Relaxed structures from a DFT study of randomly placed Re atoms on Al sites in Al (Fm-3m); 2.9 per 100 lattice sites

They can include metastable forms, forms that only their symmetry keeps from distorting, and reference structures, such as a clean host or a free molecule. Many lattices were held, and may come from another functional. Learned potentials proposed many of the starting structures, and made any amorphous part.

A periodic cell (202 Al and 6 Re atoms), relaxed in PBEsol with the lattice free:
208
Lattice="4.0133 -10.0125 10.0231 3.97 -7.9882 -11.9887 13.971 5.9982 0.0206" pbc="T T T"
Al 6.142 -8.06 -10.034
Al 7.949 -5.981 -10.033
Al 13.955 -4.088 -10.011
Al 9.945 -4.015 -10.013
Al 17.892 -4.027 -10.005
Al 15.915 -1.986 -10.014
Al 11.856 -6.044 -9.95
Al 17.93 -5.965 -8.076
Al 15.941 -4.053 -8.057
Al 5.98 -10.002 -8.044
Al 9.945 -9.986 -8.016
Al 7.971 -8.07 -7.966
Al 3.971 -8.022 -8.02
Al 11.953 -7.999 -8.01
Al 6.014 -6.049 -8.021
Al 9.891 -6.037 -7.996
Al 14.007 -5.992 -8.036
Al 7.959 -3.987 -7.968
Al 11.983 -4.022 -7.987
Al 13.995 -2.022 -7.975
Al 15.964 -0.003 -8.015
Al 5.997 -11.969 -6.005
Al 9.954 -11.974 -5.979
Al 11.985 -9.981 -6.001
Al 5.95 -7.994 -5.975
Al 9.961 -8.012 -5.982
Al 13.977 -7.975 -6.017
Al 17.954 -7.963 -6.016
Al 7.962 -5.973 -5.952
Al 11.964 -5.999 -5.996
Al 15.957 -6.002 -5.953
Al 5.931 -4.009 -5.962
Al 9.978 -3.989 -5.973
Al 14.002 -3.981 -5.994
Al 17.906 -3.998 -5.996
Al 7.96 -1.994 -5.963
Al 11.998 -1.97 -5.95
Al 7.967 -9.991 -5.907
Al 3.948 -6.002 -5.942
Al 2.016 -4.041 -5.926
Al 15.966 -1.94 -5.935
Al 14.021 0.01 -5.909
Al 9.977 -14.002 -3.952
Al 7.962 -12.002 -3.962
Al 11.975 -11.967 -3.983
Al 15.965 -11.978 -3.958
Al 5.965 -9.985 -3.971
Al 9.982 -9.995 -3.95
Al 13.968 -9.981 -3.981
Al 17.956 -10.007 -3.973
Al 3.93 -7.957 -3.994
Al 11.976 -7.985 -3.981
Al 15.965 -8.002 -3.974
Al 19.96 -8.015 -3.976
Al 9.997 -5.976 -3.978
Al 13.959 -5.993 -3.967
Al 17.969 -6.012 -3.974
Al 3.94 -4.02 -3.96
Al 7.965 -3.976 -3.955
Al 11.983 -3.964 -3.975
Al 15.966 -4.032 -3.973
Al 14.026 -1.924 -3.974
Al 11.904 0.012 -3.972
Re 15.975 0.003 -3.954
Al 14.067 1.966 -3.956
Al 7.981 -7.976 -3.95
Al 5.999 -5.971 -3.95
Al 5.948 -1.994 -3.933
Al 9.94 -1.963 -3.934
Al 7.923 0.027 -3.864
Re 4 -2.064 -2.136
Al 12.028 1.969 -2.056
Al 9.996 -16.045 -1.968
Al 15.954 -14.098 -1.989
Al 7.976 -14.019 -1.983
Al 11.996 -13.943 -1.988
Al 17.939 -12.071 -1.96
Al 5.986 -11.999 -1.978
Al 9.977 -11.978 -1.964
Al 14.006 -11.998 -1.988
Al 7.968 -10.001 -1.96
Al 11.99 -9.977 -1.962
Al 15.969 -10.003 -1.959
Al 19.956 -10.019 -1.971
Al 5.955 -7.984 -1.989
Al 9.98 -7.978 -1.974
Al 13.982 -7.993 -1.968
Al 17.963 -8.014 -1.966
Al 3.936 -6.037 -2.039
Al 7.973 -5.976 -1.95
Al 11.979 -5.977 -1.956
Al 15.962 -6.007 -1.958
Al 2.086 -3.96 -2.017
Al 9.992 -3.985 -1.966
Al 13.995 -3.96 -1.986
Al 17.93 -3.988 -1.986
Al 5.894 -3.943 -1.981
Al 12.02 -1.95 -1.994
Al 15.949 -1.943 -2.003
Al 14.054 0.044 -2.001
Al 9.944 0.083 -1.956
Al 13.99 3.963 -1.952
Al 7.971 -2.008 -1.917
Al 5.851 -0.002 -1.916
Al 8.029 -16.06 -0.005
Al 9.998 -14.012 0.006
Al 7.986 -12.013 0.02
Al 11.998 -11.983 0.034
Al 15.973 -12.034 0.045
Al 5.972 -9.995 0.022
Al 9.982 -9.989 0.036
Al 17.952 -10.008 0.037
Al 3.962 -7.996 -0.004
Al 7.965 -7.995 0.031
Al 11.979 -7.984 0.034
Al 19.976 -8.019 0.032
Al 5.949 -5.96 0.018
Al 9.964 -5.978 0.042
Al 13.971 -5.989 0.046
Al 4.014 -3.975 -0.011
Al 12.006 -3.978 0.012
Al 15.957 -3.991 0.04
Al 7.911 -3.947 0.028
Al 2.35 -1.916 0.017
Al 5.651 -1.879 -0.007
Al 10.016 -1.941 0.012
Al 13.993 -1.932 0.027
Al 7.962 0.038 -0.027
Al 11.99 0.091 0.032
Re 3.972 0.22 -0.001
Al 5.963 1.948 -0.046
Al 9.958 1.983 0.007
Al 11.946 3.885 0.014
Al 13.985 5.904 0.029
Al 13.99 -10.004 0.051
Al 15.98 -8.002 0.059
Al 17.954 -6.011 0.055
Al 16.002 0.067 0.11
Al 14.035 2.04 0.057
Al 5.825 -0.037 1.932
Al 7.999 -14.074 2.017
Al 5.999 -12.033 2.014
Al 9.969 -12.026 2.029
Al 7.991 -10.016 2.02
Al 11.971 -10.01 2.036
Al 6.003 -8.025 2.032
Al 9.962 -7.994 2.031
Al 13.983 -8.01 2.041
Al 4.013 -6.051 2.043
Al 7.958 -5.979 2.02
Al 11.976 -6.006 2.034
Al 9.98 -4.006 2.024
Al 13.991 -4.015 2.042
Al 2.126 -3.903 1.987
Al 5.937 -3.909 1.991
Al 11.99 -2.03 2.003
Al 7.983 -1.947 1.963
Al 10.021 0.071 1.979
Al 13.938 0.066 2.011
Re 11.971 1.989 1.975
Al 13.988 -12.018 2.06
Al 15.985 -10.023 2.064
Al 17.988 -8.045 2.074
Al 15.985 -6.013 2.068
Al 17.962 -4.02 2.061
Al 15.974 -2.013 2.057
Re 4.038 -2.049 2.16
Al 11.987 0.052 3.93
Al 7.982 -12.043 3.999
Al 6.021 -10.027 4.036
Al 8.001 -8.008 4.036
Al 11.952 -8.029 4.016
Al 5.988 -5.976 4.017
Al 4.015 -3.972 4.004
Al 7.986 -3.984 4
Al 11.988 -4.016 4.034
Al 10.015 -1.973 3.973
Al 13.972 -1.984 4.005
Al 15.969 0.047 3.99
Al 9.981 -10.013 4.07
Al 13.938 -10.001 4.087
Al 4.012 -8.037 4.059
Al 16.006 -8.036 4.069
Al 10.002 -6.029 4.066
Al 13.957 -6.039 4.069
Al 17.993 -6.039 4.085
Al 15.974 -4.027 4.072
Al 4.012 -6.041 6.041
Al 8.009 -6.008 6.031
Al 10.013 -4.034 6.037
Al 11.988 -1.997 6.004
Al 15.962 -2.007 6.014
Al 6.051 -11.972 6.082
Al 8.027 -10.052 6.056
Al 6.038 -8.058 6.064
Al 9.995 -8.056 6.144
Al 13.903 -8.024 6.093
Al 11.962 -6.086 6.107
Al 15.96 -6.049 6.062
Al 13.961 -4.057 6.062
Al 18.003 -4.043 6.089
Al 4.026 -8.072 8.043
Al 10.032 -6.069 8.049
Al 15.974 -4.044 8.047
Al 6.159 -10.089 8.095
Al 7.952 -7.989 8.064
Re 11.964 -8.038 8.071
Al 13.931 -6.111 8.055

A periodic cell (202 Al and 6 Re atoms), relaxed in PBEsol with the lattice free:
208
Lattice="4.0393 -7.9969 -11.968 -11.9821 4.0532 -7.9699 7.9596 11.9916 -4.0263" pbc="T T T"
Al -1.918 4.013 -21.989
Al 0.033 6.022 -21.997
Al -3.954 0.063 -19.975
Al -1.91 2.034 -19.989
Al 0.095 3.982 -20.029
Al -1.938 6.026 -19.966
Al 2.013 6.029 -19.997
Al 5.966 5.992 -19.952
Al 0.039 8.054 -19.974
Al -5.943 -1.933 -19.945
Al -3.946 4.061 -19.949
Al -5.922 -3.953 -17.977
Al -3.916 -1.983 -17.996
Al -1.94 0.039 -17.968
Al -5.939 0.065 -17.957
Al 0.042 2.018 -17.975
Al 3.995 2.004 -17.985
Al -3.938 2.058 -17.965
Al 2.014 4.028 -17.968
Al 5.962 4.015 -17.984
Al -1.922 4.06 -17.954
Al 3.973 6.027 -17.951
Al 0.048 6.064 -17.956
Al -1.969 8.038 -17.988
Al 2.04 8.048 -18.018
Al -1.986 12.029 -17.982
Al -7.939 -1.95 -17.932
Al 2.003 0.021 -17.896
Al -3.968 6.046 -17.94
Al 0.064 10.034 -17.948
Al -3.919 -4.004 -16.002
Al -0.004 -4.021 -15.998
Al 2.012 -2.047 -15.995
Al -5.903 -1.948 -15.954
Al -3.948 0.037 -16
Al 4.013 0.016 -15.957
Al 6.006 2.009 -15.997
Al 3.976 4.034 -15.959
Al 7.996 4.007 -15.998
Al 5.964 6.026 -15.952
Al -3.975 8.074 -15.953
Al -1.959 10.036 -16.017
Al -1.99 -1.961 -15.928
Al -7.944 0.048 -15.941
Al 0.012 0.018 -15.937
Al -5.935 2.035 -15.926
Al -1.991 2.031 -15.934
Al 2.005 2.019 -15.947
Al -3.953 4.065 -15.947
Al 0.009 4.06 -15.923
Al -5.939 6.07 -15.928
Al -1.951 6.081 -15.937
Al 1.968 6.069 -15.916
Al 3.928 7.983 -15.927
Al 0.064 8.068 -15.923
Al 2.039 10.031 -15.905
Al 0.016 -5.984 -13.962
Al 2.036 -4.012 -14.016
Al 0.002 -1.981 -13.959
Al 4.018 -1.999 -13.98
Al 2.017 -0.005 -13.963
Al 6.027 0.011 -13.979
Al 4.007 2.01 -13.968
Al 8.015 1.992 -13.988
Al 1.965 3.995 -13.951
Al 6 4.009 -13.981
Al 10.005 3.986 -13.997
Al 8.003 6.01 -13.983
Al 3.918 6.054 -13.976
Re 2.002 8.029 -14.016
Al 6.003 8.045 -14.018
Al -2.007 8.125 -13.973
Al 3.92 10.046 -13.999
Al -1.991 12.045 -13.954
Al -2.003 -3.937 -13.915
Al -3.996 -1.937 -13.871
Al -5.92 0.022 -13.878
Al -2.061 0.002 -13.884
Al -7.932 2.034 -13.933
Al -3.976 1.974 -13.9
Al -0.04 1.999 -13.938
Al -5.912 4.044 -13.929
Al -2.013 4.015 -13.918
Al -3.927 6.106 -13.914
Al 0.004 6.15 -13.931
Al -5.936 8.068 -13.929
Al 0.052 10.006 -13.948
Al -3.937 10.055 -13.929
Al 3.953 8.018 -12.065
Re -1.937 10.137 -12.114
Al 4.02 -7.978 -11.981
Al 2.018 -5.977 -11.963
Al 0.034 -3.964 -11.97
Al 4.029 -3.99 -11.968
Al 2.029 -1.994 -11.959
Al 6.03 -2 -11.987
Al 0.036 -0.003 -11.981
Al 4.021 0.005 -11.97
Al -5.926 1.974 -11.975
Al 2.005 2.002 -11.978
Al 6.009 2.012 -11.967
Al -9.999 2.09 -12.003
Al -7.953 4.047 -11.974
Al 8.006 3.988 -11.985
Al 0 4.068 -11.97
Al 3.959 4.055 -11.992
Al 5.963 6.04 -12.015
Al 10.003 5.998 -12.007
Al 1.943 6.132 -12.017
Al 7.979 8.025 -12.027
Al -0.119 8.09 -11.993
Al 2.008 9.911 -12.047
Al -5.993 10.038 -11.974
Al -3.949 11.997 -11.998
Al 0.028 12.016 -12.049
Al -2.057 14.117 -12.032
Al -2.078 -1.932 -11.92
Al -7.991 0.043 -11.9
Re -4.027 0.006 -11.905
Al -2.079 1.947 -11.948
Al -3.983 4.064 -11.915
Al -1.982 6.048 -11.908
Al -5.931 6.088 -11.943
Al -3.793 8.107 -11.914
Al -3.772 9.983 -10.067
Al -0.15 9.953 -10.098
Al -1.961 12.043 -10.13
Al 1.927 12.034 -10.082
Al 0.007 14.018 -10.096
Al 2.042 -3.985 -9.965
Al 0.003 -1.95 -9.984
Al 4.011 -1.981 -9.957
Al -2.064 0.025 -9.978
Al 6.008 -0.01 -9.974
Al -4.051 1.966 -9.96
Al -0.021 1.97 -10.045
Al 4.001 2.014 -9.969
Al -2.008 3.899 -9.967
Al 1.968 3.999 -9.953
Al 5.978 4.019 -9.997
Al -9.982 4.072 -10.005
Al -7.966 6.026 -9.963
Al -3.937 6.036 -9.961
Al 3.949 6.023 -9.999
Al 7.992 5.994 -10.023
Al -0.027 6.084 -10.006
Al 1.992 8.038 -9.969
Al 5.98 8.01 -10.007
Al -5.972 8.086 -10.017
Al 3.956 10.028 -10.035
Al 2.001 0.038 -9.938
Al -5.95 0.094 -9.923
Al -7.945 2.035 -9.944
Al -5.967 3.959 -9.944
Re -2 7.893 -9.888
Al -0.047 11.989 -8.091
Al 3.953 12.046 -8.071
Al -2.007 -1.944 -7.994
Re -6.024 2.061 -7.991
Al -4.005 3.938 -8.002
Al -7.928 4.009 -8.006
Al -0.031 3.952 -7.987
Al 3.998 3.982 -7.953
Al -1.982 6.002 -7.989
Al 1.943 6.011 -7.986
Al 5.982 6 -8.01
Al -5.96 6.113 -8.029
Al -3.922 8.031 -8.042
Al -0.065 8.028 -8.038
Al 3.994 8.013 -8.007
Al 7.995 7.963 -7.993
Al -1.984 9.964 -8.021
Al 1.947 10.012 -8.035
Al 5.99 10.028 -8.041
Al 1.999 -1.965 -7.945
Al 4.009 0.012 -7.943
Al -4.067 0.08 -7.931
Al 0.017 0.053 -7.926
Al -1.943 1.968 -7.95
Al 1.954 2.019 -7.943
Al -5.99 3.999 -6.068
Al 3.977 10.036 -6.063
Al 5.97 12.021 -6.065
Al 0.005 -2.03 -5.975
Al -1.986 0.077 -6.003
Al 1.968 0.057 -5.995
Al -4.119 2.016 -6.044
Re 0.022 2.028 -6.005
Al 4.058 1.988 -5.986
Al -1.992 3.921 -6.029
Al 1.926 3.978 -6.024
Al -4.008 5.995 -6.034
Al 3.978 6.001 -6.006
Al -0.037 6.08 -6.014
Al 1.986 8.027 -6.004
Al 5.996 7.98 -6
Al 7.97 9.972 -6.022
Al -0.006 0.068 -4.071
Al -1.969 2.016 -4.068
Al 1.965 1.995 -4.056
Al -0.017 3.959 -4.076
Al 3.962 3.97 -4.033
Al 1.953 5.975 -4.032
Al 3.965 8.001 -4.031
Al 5.945 9.993 -4.039
Al -0.018 2.01 -1.972
Al 1.969 3.976 -2.049
Al 3.963 5.985 -2.04

A periodic cell (202 Al and 6 Re atoms), relaxed in PBEsol with the lattice free:
208
Lattice="-0.0089 7.97 11.9674 -0.0121 -11.9866 7.9992 16.0112 0.0056 -0.0157" pbc="T T T"
Al 3.991 -0.019 0.029
Al 12.047 -0.015 -0.001
Al 0.059 -0.037 0.064
Re 4.094 -1.982 1.87
Al 8.058 -2.007 1.963
Al 12.061 -1.985 2.037
Al 14.034 -0.055 2.05
Al 5.953 -0.044 1.967
Al 10.039 -0.008 2.003
Al 15.983 -1.979 2.099
Al 2.047 -0.194 2.084
Al 3.933 -3.815 3.926
Al 5.994 -1.997 3.898
Al 3.932 -0.19 3.927
Al 5.969 1.968 3.949
Al 5.975 -5.952 3.978
Al 7.976 -3.983 3.964
Al 12.076 -3.967 3.967
Al 15.98 -3.909 3.972
Al 9.969 -2.004 3.991
Re 13.938 -1.973 4
Al -0.003 -0.1 4.005
Al 7.972 -0.016 3.956
Al 12.047 -0.04 3.984
Al 2.019 1.951 3.965
Al 9.994 1.991 3.978
Al 14.007 2.043 3.978
Re 1.933 -2.01 4.11
Al 1.975 -8.059 5.942
Al 3.941 -5.985 5.915
Al 16.002 -5.989 5.882
Al 1.953 -3.959 5.923
Al 5.937 -3.951 5.946
Al 10.032 -4.007 5.945
Al 14.019 -3.933 5.914
Al 12.044 -2.002 5.927
Al 15.969 -2.004 5.912
Al 5.943 -0.056 5.932
Al 14.011 -0.062 5.913
Al 0.021 1.964 5.919
Al 3.947 1.973 5.935
Al 5.961 -8.005 5.976
Al 9.997 -7.976 6.004
Al 14.04 -8.035 6.026
Al 7.976 -5.97 5.98
Al 12.06 -5.998 5.952
Al 3.913 -2.016 5.984
Al 7.977 -2.001 5.986
Al 1.971 -0.081 5.951
Al 10.015 -0.014 5.959
Al 7.977 1.966 5.968
Al 12.027 1.972 5.965
Al 9.996 3.977 5.983
Al 1.969 -5.981 7.907
Al 5.952 -5.995 7.94
Al 12.016 -0.031 7.937
Al 15.993 -0.043 7.925
Al 5.974 1.985 7.95
Al 14.029 1.985 7.921
Al 3.978 3.976 7.926
Al 5.949 -9.978 8.018
Al 10.013 -10.003 7.988
Al 14.043 -9.999 8.029
Al 0.045 -8.005 8.008
Al 3.942 -7.968 7.977
Al 7.985 -7.984 7.972
Al 12.01 -7.994 7.991
Al 10.008 -5.977 7.959
Al 14.037 -5.985 7.956
Al 0.007 -3.979 7.969
Al 3.944 -4.007 7.982
Al 7.982 -4.006 7.974
Al 12.021 -3.975 7.952
Al 1.979 -2.011 8.046
Al 5.974 -2.011 8.002
Al 9.997 -2.003 7.961
Al 13.999 -2.02 8.022
Al 3.973 -0.029 7.973
Al 7.99 -0.005 7.975
Al 1.97 1.974 7.971
Al 10.01 1.972 7.973
Al 0.016 3.97 7.966
Al 7.993 3.974 7.981
Al 12.013 3.97 7.986
Al 1.998 -10.038 8.105
Al 14 0.011 9.933
Al 3.988 5.989 9.892
Al 3.956 -9.96 10.04
Al 7.982 -9.982 9.963
Al 12.028 -10.004 9.988
Al 9.985 -8.008 9.958
Al 14.033 -7.953 9.988
Al 1.989 -7.927 10.037
Al 5.95 -7.947 9.983
Al 0.03 -5.982 10.029
Al 3.926 -5.976 10.018
Al 7.991 -6 9.952
Al 11.986 -5.988 9.957
Al 1.965 -4.026 10.036
Al 5.955 -4.023 9.98
Al 10.009 -3.975 9.975
Al 14.021 -4.013 10.008
Al 3.967 -2.025 10.007
Al 7.989 -2.005 9.958
Al 12.022 -1.974 10.004
Al 15.984 -1.996 10.028
Al 1.983 0.026 10.002
Al 5.993 -0.004 9.964
Al 9.995 -0.012 9.962
Al 4.002 1.993 9.977
Al 7.981 2.009 9.986
Al 12.014 1.958 9.985
Al 15.998 1.988 10.015
Al 2.006 3.961 10.02
Al 5.978 3.998 9.978
Al 10.017 3.968 9.98
Al 14.012 3.962 9.961
Al 0.033 5.993 9.967
Al 8.003 5.976 9.961
Al 12.003 5.979 9.954
Al 0.009 -10.03 10.071
Al 7.98 -0.002 11.948
Al 14.026 6.001 11.892
Al 7.98 -8.011 11.966
Al 11.988 -7.989 11.968
Al 0.034 -7.929 11.99
Al 3.926 -7.922 11.975
Re 1.958 -5.963 11.96
Al 6.008 -5.976 11.983
Al 9.989 -5.994 11.956
Al 13.965 -5.99 11.988
Al 0.031 -4.013 12.017
Al 3.894 -4.02 11.992
Al 7.998 -3.996 11.959
Al 12.018 -3.97 11.998
Al 5.982 -2.009 11.972
Al 10.02 -1.975 11.975
Al 14.016 -1.962 12.034
Al 1.964 -1.933 11.965
Al 3.98 -0.019 12.001
Al 12.065 -0.002 12.021
Al 14.026 1.94 12.041
Al 5.966 1.989 12.008
Al 10.041 1.986 11.988
Al 4.001 4.025 12.009
Al 7.986 3.997 11.971
Al 12.051 3.973 12.01
Al 2.07 5.973 11.974
Al 5.968 5.981 11.956
Al 10.025 5.971 11.951
Al 7.978 7.953 11.967
Al 15.969 -0.003 12.052
Al 1.972 2.024 12.075
Al 0 4.018 12.078
Al 1.981 -7.956 13.92
Al 5.946 -7.992 13.941
Al 3.9 -5.977 13.929
Al 5.951 4.038 13.947
Al 14.026 -7.972 13.958
Al 0.059 -5.994 13.951
Al 7.988 -5.998 13.972
Al 11.993 -6.012 13.975
Al 14.056 -4.056 13.98
Al 1.976 -4.002 13.985
Al 5.924 -4.011 13.969
Al 9.996 -4.003 13.974
Al 0.019 -1.993 14.025
Al 3.913 -2.045 14.009
Al 7.992 -2.01 13.97
Al 12.053 -1.958 13.967
Al 2.02 -0.08 14.042
Al 5.961 -0.039 13.999
Al 9.961 -0.003 13.955
Re 14.041 -0.049 13.961
Al 3.956 1.962 14.012
Al 7.991 1.987 13.954
Al 12.094 1.95 13.982
Al 15.959 1.953 14.017
Al 10.048 3.987 13.978
Al 14.013 4.08 14.024
Al 2.044 4.185 14.037
Al 5.98 -6.007 15.941
Al 3.908 -3.994 15.94
Al 13.986 -1.975 15.895
Al -0.011 -0.1 15.932
Al 12.045 -0.021 15.908
Al 14.004 1.874 15.912
Al 1.968 1.998 15.911
Al 10.033 1.96 15.94
Al 1.985 -6.063 15.998
Al 9.987 -6.014 15.984
Al 14.01 -6.018 15.977
Al 0.048 -3.974 15.955
Al 7.994 -4.007 15.977
Al 12.019 -3.985 15.954
Re 1.981 -2.043 16.004
Al 6.018 -2.036 15.965
Al 10.022 -1.983 15.953
Al 3.936 -0.088 15.98
Al 7.988 -0.001 15.983
Al 10.01 -3.989 17.946
Al 14.039 -3.968 17.923
Al 0.028 -2.03 17.921
Al 3.937 -2.024 17.93
Al 12.009 -1.983 17.94
Al 1.989 -3.986 17.953
Al 5.943 -4.019 17.959
Al 7.983 -2.026 17.988
